rhombohedral Ta3C2P (space group R3m) | r2SCAN | magnetic moment: 0.0 μB per atom
rhombohedral Pb4Te3S (space group R-3m) | r²SCAN+rVV10 | magnetic moment: 0.0 μB per atom
tetragonal PmCu2BS4 (space group I-42m) | r2SCAN (remark: 4f moments left out) | magnetic moment: 0.0 μB per atom
hexagonal TiBeC (space group P63/mmc) | r2SCAN | magnetic moment: 0.0 μB per atom
trigonal Re3CoO (space group P-3m1) | r2SCAN | magnetic moment: 0.0 μB per atom
hexagonal BaMo3Te3 (space group P63/m) | r²SCAN+rVV10 | magnetic moment: 0.0 μB per atom
Sr2VMoO6 (space group P4/mmm) | r2SCAN | magnetic moment: 0.0 μB per atom
trigonal Cs2RbH3 (space group P-3m1) | PBEsol | magnetic moment: 0.0 μB per atom
Cu6AgZn6 (space group I4/mmm) | r2SCAN | magnetic moment: 0.0 μB per atom
orthorhombic LaRu2B2 (space group Fddd) | revTPSS | magnetic moment: 0.0 μB per atom
Sn3IrF3 (space group R-3c) | r²SCAN+rVV10 | magnetic moment: 0.0 μB per atom
hexagonal IrTa3O9 (space group P6322) | r2SCAN | magnetic moment: 0.0 μB per atom